K7Mg7H8F13 (space group P-4m2), carriers: holes
functional: HSE06
minimum effective mass of holes over all directions at the HSE06 level: 0.81 m0
assured HSE06 hole DOS effective mass: 1.14 m0
p-type Fermi surface complexity factor calculated with the HSE06 hybrid functional: 0.9
assured valence-band Fermi surface complexity factor Nv*K* from HSE06: 0.9
minimum vertical separation between the two highest valence bands near the VBM (HSE06): 1.66 eV